crystal, space group, case, theory, remark, result, experimental value
tetragonal ErRu2Si2, "I4/mmm, #139", -, GGA-PBEsol, -, density of states within about 0.2 eV of the Fermi level 1.935 states/eV per atom; spin polarisation near the Fermi level -72.66 %; largest spin moment on one atom 2.612 μB, ordered moment = 6.6 μB (for Er)
cubic CoSe2 (cobalt diselenide), "Fd-3m, #227", "(001)-oriented surface, 4.8 Å thick film", GGA-PBEsol, -, density of states within about 0.2 eV of the Fermi level 0.768 states/eV per atom, -
tetragonal Ba3CaMg2, "P4/mmm, #123", "(101)-oriented surface, 8.2 Å thick film", HISS+SOC, -, density of states within about 0.2 eV of the Fermi level 0.934 states/eV per atom, -
PdZrAs2, -, "(100)-cut slab, around 8 Å in thickness, indices relative to the ordered structure's axes, outermost Pd exchanged for Pt", MGGAC, -, density of states within about 0.2 eV of the Fermi level 0.616 states/eV per atom, -
tetragonal Pd8Te, "I4/mmm, #139", -, rVV10, -, density of states within about 0.2 eV of the Fermi level 1.057 states/eV per atom, -
rhombohedral Mn3Fe2Co2, "R3m, #160", "(11-20)-oriented surface, 3.6 Å thick film", HSE, -, density of states within about 0.2 eV of the Fermi level 0.221 states/eV per atom; spin polarisation near the Fermi level 2.01 %; largest spin moment on one atom 4.085 μB, -
orthorhombic Mg2LaPd, "Cmcm, #63", "(110)-oriented surface, 11.9 Å thick film", r²SCAN, -, density of states within about 0.2 eV of the Fermi level 0.727 states/eV per atom, -
Ca2ScO3, -, "(001)-cut slab, ≈10-Å-thick layer, film plane {110} in the underlying cubic frame", HSE12s, -, density of states within about 0.2 eV of the Fermi level 0.240 states/eV per atom, -
monoclinic FeIr2, "C2/m, #12", "(100)-oriented surface, 4.7 Å thick film", GGA-PBEsol, not the ground state, density of states within about 0.2 eV of the Fermi level 1.399 states/eV per atom; spin polarisation near the Fermi level -9.59 %; largest spin moment on one atom 2.264 μB, -
cubic Rh3Ga, "Pm-3m, #221", "(111)-oriented surface, 8.8 Å thick film", HSE, -, density of states within about 0.2 eV of the Fermi level 0.619 states/eV per atom, -
Cu2PSe4, I-42m, "(101) surface, 9.7 Å film", r²SCAN, -, density of states within about 0.2 eV of the Fermi level 0.793 states/eV per atom, -
ScAlGe, C2/m, "(100) surface, 12.3 Å film", DFT-LDA, -, density of states within about 0.2 eV of the Fermi level 0.605 states/eV per atom, -
monoclinic Nb2W3Mo6, "C2/m, #12", "(100)-oriented surface, 14.2 Å thick film", GGA-PBEsol, -, density of states within about 0.2 eV of the Fermi level 0.668 states/eV per atom, -
ScZr8, -, "(10-10)-cut slab, ~7 Å thick ({11-20} of the parent hexagonal lattice), outermost Zr replaced by Hf", HSE, -, density of states within about 0.2 eV of the Fermi level 1.302 states/eV per atom, -
YRhZn, -, "(10-10)-cut slab, around 12 Å in thickness, indices relative to the ordered structure's axes, outermost Rh exchanged for Ir", BEEF-vdW, -, density of states within about 0.2 eV of the Fermi level 0.399 states/eV per atom, -
NbW8, I4/mmm, -, WC, -, density of states within about 0.2 eV of the Fermi level 0.426 states/eV per atom, -
hexagonal MnRhAs, "P63mc, #186", "(11-20)-oriented surface, 6.0 Å thick film", HSE, -, density of states within about 0.2 eV of the Fermi level 0.382 states/eV per atom; spin polarisation near the Fermi level 10.46 %; largest spin moment on one atom 4.243 μB, -
monoclinic Fe2Pt2PdNi2, "C2/m, #12", "(100)-oriented surface, 8.1 Å thick film", PBEsol+SOC, -, "density of states within about 0.2 eV of the Fermi level 1.025 states/eV per atom; largest spin moment on one atom 3.094 μB; largest orbital moment on one atom, in size 0.112 μB", -
orthorhombic Ni3Al2, "Fdd2, #43", "(100)-oriented surface, 8.4 Å thick film", SOGGA, -, density of states within about 0.2 eV of the Fermi level 0.678 states/eV per atom, -
tetragonal RhCo2Ni2Al5, "P4/mmm, #123", -, HSE, -, density of states within about 0.2 eV of the Fermi level 0.250 states/eV per atom; spin polarisation near the Fermi level -0.66 %; largest spin moment on one atom 1.182 μB, -
Hf2PbC, P63/mmc, "(11-20) surface, 8.3 Å film", r²SCAN, -, density of states within about 0.2 eV of the Fermi level 0.435 states/eV per atom, -
Co2PtNi2, C2/m, "(001) surface, 4.0 Å film", GGA-PBEsol, -, density of states within about 0.2 eV of the Fermi level 1.574 states/eV per atom; spin polarisation near the Fermi level -73.37 %; largest spin moment on one atom 2.041 μB, -
Au4Ag3, Immm, -, GGA-PBEsol, -, density of states within about 0.2 eV of the Fermi level 0.243 states/eV per atom; shear modulus (Hill average) 33.12 GPa; Young's modulus (Hill average) 92.59 GPa; Poisson's ratio (Hill average) 0.398; longitudinal speed of sound in a polycrystal 3.527 km/s; transverse speed of sound in a polycrystal 1.453 km/s, -
tetragonal WPt4, "I4/m, #87", -, optB86b-vdW, -, density of states within about 0.2 eV of the Fermi level 0.862 states/eV per atom, -